DFT results

| Compound | Symmetry | System | Functional | Calculated band gap [eV] | experiment |
|---|---|---|---|---|---|
| CsF3Sr | Pm-3m | on the lattice of CsHgF3 | GW (G₀W₀@PBE) | 9.83 | - |
| AlSb | - | - | GW (G₀W₀@PBE) | 1.73 | band gap = 1.62 eV (300 K) |
| CoTi | Pm-3m | at 12 GPa | WC | 0.00 | CoTi (Pm-3m) at ambient pressure: band gap = 0 eV (a metal, no gap) |
| Bi2MnSe4 | C2/m | -0.5% biaxial strain in the (001) plane | GGA-PBE | 0.26 | - |
| C | Fd-3m | - | HSE06@PBE | 5.22 | band gap = 5.6 eV (diamond) |
| Al3C4Zr2 | P6_3/mmc | - | RPBE | 0.00 | - |
| MoTaTe4 | P2/m | - | optB86b-vdW | 0.00 | - |
| ordered Si0.125Ge0.875 | Pmm2 | +1.5% shear strain between [100] and [010] | GGA-PBE | 0.00 | - |